First-principles data

* Ni(CH₂CHCH₂)* → Ni* + CH₂CHCH₂* step on a NiSi₂(111) surface terminated by Si and precovered with 7.8 Si atoms per nm², lateral cell area: 1.15 nm²: rev-vdW-DF2 (remark: the saddle has no imaginary mode on a rigid slab; DFT didn't follow the whole path) stretched Ni-C bond length in the TS geometry (bond breaking) 3.56 Å, net Bader charge of the adsorbate at the transition state -0.83 e, E_ZPE(TS) − E_ZPE(IS) -0.04 eV
* the reaction Ni(CH2CHCH2)* + H* → Ni* + CH3CHCH2* on Al-terminated Ni2Al3(10-11): rev-vdW-DF2 (remark: the surface itself rearranges; the saddle is only one stage's, and another may be higher; DFT didn't follow the whole path) stretched Ni-C bond length in the TS geometry (bond breaking) 3.21 Å, transition-state C–H distance for the bond being formed 1.10 Å, imaginary frequency of the transition state (magnitude, rigid slab) 19 1/cm, E_ZPE(TS) − E_ZPE(IS) 0.10 eV